rev-vdW-DF2 predicts that SiBrCl3 adsorbed on Si-terminated C54-TiSi2(111) has a Cl-Si bond length within the adsorbate of 2.04 Å and a Si-Br bond length within the adsorbate of 2.21 Å.

rev-vdW-DF2 predicts that Si2Cl6 adsorbed on Si-terminated NbSi2(10-12) has a Cl-Si bond length within the adsorbate of 2.05 Å and a Si-Si bond length within the adsorbate of 2.37 Å.